Compound	Symmetry	Functional	Bulk modulus B<sub>0</sub> [GPa]
CuPt-ordered AlGaAs2	R3m	GFN1-xTB (tight binding)	61
Pb1 S2 Sn1	R-3m	PBE	51
half-Heusler MgPtSb	-	PBE	89
Al1 N4 Y3	R-3m	PBEsol	182
Ge1 Si3 W2	C2/m	SevenNet-0 (machine-learned potential)	191
K2 Nb1 S6 Ta1	P4/mmm	SevenNet-l3i5 (machine-learned potential)	75
C3 Hf3 N4 Nb4	Cm	SevenNet-l3i5 (machine-learned potential)	256
Al1 Ga1 Sb2	P3m1	PET-OMAD-S (machine-learned potential)	49
Ca1 Cl6 Pb1 Sn1	P312	PBEsol	31
LiZnPSe4	I-4	PET-MAD-S 1.6 (machine-learned potential)	28
Ge1 Hf2 O8 Si1	Cmmm	PBEsol	243
Al1 Co2 Cu1	P-6m2	MACE-MPA-0 (machine-learned potential)	149